First-principles data

crystal & case & functional & sphere-integrated magnetic moment on the Ru after 14.32 fs [μ_B] & sphere-integrated magnetic moment on the Ru after 26.45 fs [μ_B] & sphere-integrated magnetic moment on the Ru after 42.33 fs [μ_B] & sphere-integrated magnetic moment on the Ru after 60.51 fs [μ_B] & sphere-integrated magnetic moment on the Ru after 78.39 fs [μ_B] & sphere-integrated magnetic moment on the Ru after 104.54 fs [μ_B] \\
\hline
bare Ru(0001) slab & recoil ejection of Ru from the surface, outermost ruthenium atom, bonded to 9 Ru neighbors in the surface, launched outward along the normal with 8.643 eV, 0.76 nm² surface cell at 0 K, one trajectory & r2SCAN molecular dynamics & 1.58 & 2.35 & 2.75 & 2.91 & 2.99 & 3.06 \\